| crystal | symmetry | method | result |
|---|---|---|---|
| Y(OH)Se | P2_1/m | r²SCAN | gap slope with pressure -17.5 meV/GPa; calculated gap slope with log volume 1.15 eV; calculated least direct gap slope with log volume 1.41 eV; hydrostatic bulk modulus 65.5 GPa |
| Tm3AuO6 | P-1 | r²SCAN | mean Bader basin volume (Tm) 12.1 Å³; mean Bader basin volume (Au) 16.9 Å³; mean Bader basin volume (O) 12.6 Å³ |
| KCaBeCl5 | C2/c | r2SCAN+rVV10 | formation energy -2.26 eV per atom |
| TaVO4 | P2/c | r2SCAN+U shifted to the HSE06 gap | onset of direct absorption at 1 per μm 3.13 eV; calculated onset above band gap 0.12 eV; onset of direct absorption at 10 per μm 4.75 eV; direct absorption at 589 nm 0.00 per μm; efficiency of an ideal solar cell 0.5 μm thick by direct absorption 2.6 % |
| RbY2AgTe4 | Cmcm | r2SCAN+rVV10 | field gradient Vzz (Y) 0.89 ×10²¹ V/m²; field gradient's asymmetry (Y) 0.08 |
| C16H22STi | P-1 | r2SCAN+rVV10 | electron density of states mass 14 m_e; effective density of conduction states at 300 K 1.3e+21 per cm³; distance to the next conduction band 0.00 eV; hole density of states mass 15 m_e; effective density of valence states at 300 K 1.5e+21 per cm³; distance to the next valence band 0.23 eV |
| BaHfBi2 | R-3m | r2SCAN+rVV10 | shear modulus 27.8 GPa; Young's modulus 70.5 GPa; Poisson ratio 0.27; density 9.05 g/cm³; hydrostatic bulk modulus 50.5 GPa; universal anisotropy index 2.2 |
| Rh5PtZn6 | Cmmm | r²SCAN | permittivity at 633 nm (ε1) -1.1; permittivity at 633 nm (ε2) 15 |